DFT results

According to PBEsol on HSE06 geometries, an O interstitial defect complexed with a Si vacancy (O_i–v_Si) in diamond cubic silicon (charge +1, spin 1/2, about C2v symmetry, nucleus: Si with 4 Si at 2.35 to 2.38 Å, 3.63 Å from the atom with the most spin, mean of 2 alike) (remark: another electronic state than HSE06's) has a net spin on the atom (in its Voronoi cell) of 0.010 electrons.